DFT results

| formula | space group | case | method | remark | result |
|---|---|---|---|---|---|
| clean (100) surface of silicon with p(2×2) ordering of buckled dimers | - | surface Si atom (bonded to 3 Si, and to O of the adsorbate; 0.3 Å below the adsorbate-free surface's top heavy atom; one of 2 alike) beside reacted RuO4 (inserted into a surface Si-Si bond), at a coverage of 0.85/nm² | r2SCAN on r2SCAN+rVV10 geometries | other products may be lower | Q_Bader of Si (ground state) 0.99 e; atoms-in-molecules (AIM) charge on Si with the core vacancy present and its charge counted -0.13 e; spread of initial-state Si 2p3/2 binding-energy shifts over like sites (maximum minus minimum) 0.06 eV |
| monoclinic hafnia | P2₁/c, monoclinic | pair made of a silicon-on-hafnium substitution and a tantalum-on-hafnium substitution (Si_{Hf}–Ta_{Hf}), charge +1, atom: Si with 4 O at 1.64 to 1.72 Å, part of the defect | r2SCAN | - | QTAIM atomic charge of Si in the ground state 3.16 e |
| bare, unpassivated (001) surface of the C54 polymorph of TiSi₂ | - | surface Si atom (bonded to Si and Ti, and to N and Co of the adsorbate; 0.3 Å above the adsorbate-free surface's top heavy atom) beside reacted Co(CO)3(NO) (split into C3CoO3 (on Si and Ti), N (on Si and Ti) and O (on Si and Ti)), at a coverage of 0.64/nm² | r2SCAN on r2SCAN+rVV10 geometries | the thin slab distorts; the surface is metastable, as it has a lower form; other products may be lower | Q_Bader of Si (ground state) 0.88 e; atoms-in-molecules (AIM) charge on Si with the core vacancy present and its charge counted 0.18 e |
| cubic AlIr | Pm3̄m, cubic | silicon diffusing by the vacancy mechanism, substitutional on the Ir site, paired with V_Ir | r2SCAN | - | Bader charge on Si in the most stable configuration -0.60 e; local magnetic moment on Si in the most stable configuration 0 Bohr magnetons; relaxation volume in the lowest-energy state -2.7 Å³; nearest silicon-aluminum separation in the lowest-energy state 2.56 angstrom; nearest silicon-iridium separation in the lowest-energy state 2.66 angstrom |
| hydroxylated alpha-phase Al₂O₃ (0001) with 15.3 × 10¹⁴ bridging OH groups per cm² | - | Si atom (in Cl4Si2; bonded to 3 Cl and Si) of the adsorbed product of the step O-H* + O-Si(SiCl3)Cl2* → (O)2Si(SiCl3)Cl* + HCl (earlier: Si2Cl6 binds at O-H and loses Cl as HCl; SiCl3 = trichlorosilyl), at a coverage of 0.73/nm² | r2SCAN on r2SCAN+rVV10 geometries | the product may have lower forms | Q_Bader of Si (ground state) 1.86 e; atoms-in-molecules (AIM) charge on Si with the core vacancy present and its charge counted 1.33 e; change in adsorbate Bader electron population from the ground state to the core-hole state (overestimates electron transfer) 0.18 |
| 4H-silicon carbide | P6₃mc, hexagonal | beryllium-on-carbon substitution (Be_{C}), 4H polytype, +2 charge state, C site with 4 Si neighbors at 1.89 Å | r2SCAN | - | q_Bader(Si) for one atom 1.9 Å from the defect center (lower of 2 distinct values at this distance) 1.90 e; Si Bader charge averaged over 2 atoms of the type with the higher signed value among 2 types 1.9 Å from the defect center 2.05 e; Bader charge on a single C atom at 2.2 Å from the defect centre -2.78 e; mean Bader charge on 2 C atoms at 2.4 Å from the defect centre -2.88 e; Bader charge on a single Si atom at 2.8 Å from the defect centre 1.97 e; mean Bader charge on 2 Si atoms at 2.9 Å from the defect centre 2.74 e |
| (100)-oriented Si₀.₅Ge₀.₅ in the 2×1 dimer reconstruction with one chemisorbed Cl at every dimer atom | - | Si atom (in SiH3; bonded to 3 H, and to Cl of the surface) of reacted Si2H6 (split into ClH3Si (with Cl from the slab, with no bond to the surface) and SiH3 (on Ge)), at a coverage of 0.82/nm² | r2SCAN on r2SCAN+rVV10 geometries | one random arrangement of the alloy; other products may be lower | Q_Bader of Si (ground state) 2.67 e; atoms-in-molecules (AIM) charge on Si with the core vacancy present and its charge counted 1.89 e; change in adsorbate Bader electron population from the ground state to the core-hole state (overestimates electron transfer) 0.58 |
| α-quartz SiO2(10-10) with 7.6 vicinal silanols per nm² | - | surface Si atom (bonded to 3 O, and to O of the adsorbate; 1.2 Å below the adsorbate-free surface's top heavy atom) beside adsorbed atomic O, coverage 0.76 per nm² | r2SCAN on r2SCAN+rVV10 geometries | at best metastable, as a reacted form is lower; a bond of the surface opens | Q_Bader of Si (ground state) 3.22 e; atoms-in-molecules (AIM) charge on Si with the core vacancy present and its charge counted 3.47 e |
| clean Ti(0001) surface | - | Si atom (in SiH3; bonded to 3 H, and to 3 Ti of the surface) of the adsorbed product of the step SiH4 → SiH3* + H*, at a coverage of 0.84/nm² | r2SCAN on r2SCAN+rVV10 geometries | the product may have lower forms | Q_Bader of Si (ground state) 0.96 e; atoms-in-molecules (AIM) charge on Si with the core vacancy present and its charge counted 0.12 e; change in adsorbate Bader electron population from the ground state to the core-hole state (overestimates electron transfer) 0.92 |
| w-aluminum nitride | - | pair made of a silicon-on-aluminum substitution and an yttrium-on-aluminum substitution (Si_{Al}–Y_{Al}), charge -1, atom: Si with 4 N at 1.80 to 2.26 Å and 1 Al at 2.57 Å, part of the defect | r2SCAN | - | QTAIM atomic charge of Si in the ground state 1.78 e |
| hydroxylated w-ZnO(0001) with a bridging OH coverage of 5.6 nm⁻² | - | Si atom (in Cl2HSi; bonded to H and 2 Cl, and to O of the surface) of reacted SiHCl3 (split into Cl2HSi (on O) and Cl (on Zn)), at a coverage of 0.92/nm² | r2SCAN on r2SCAN+rVV10 geometries | the slab has an unscreened polarization field; other products may be lower | Q_Bader of Si (ground state) 2.91 e; atoms-in-molecules (AIM) charge on Si with the core vacancy present and its charge counted 2.47 e; change in adsorbate Bader electron population from the ground state to the core-hole state (overestimates electron transfer) 0.33 |
| bare NiSi(010), in the setting Pnma, whose b is the shortest axis | - | surface Si atom (bonded to 4 Ni and Si, and to Ti and I of the adsorbate; level with the adsorbate-free surface's top heavy atom) beside intact adsorbed TiI4, coverage 0.89 per nm² | r2SCAN on r2SCAN+rVV10 geometries | the thin slab distorts; the surface is metastable, as it has a lower form; partly dissociated, with a bond stretched by over 18%; at best metastable, as a reacted form is lower | Q_Bader of Si (ground state) 0.25 e; atoms-in-molecules (AIM) charge on Si with the core vacancy present and its charge counted -0.51 e |